First-principles data

Compound & Space group & Theory & net magnetization [Bohr magnetons per atom] \\
\hline
MgAgAs-type LuAuSn & - & DFT (r2SCAN) & 0.00 \\
Na3NiO3 & No. 164 & DFT (r2SCAN) & 0.00 \\
La(AsF6)F2 & No. 15 & DFT (r2SCAN) & 0.00 \\
Rb3WN3 & No. 12 & DFT (PBE) & 0.00 \\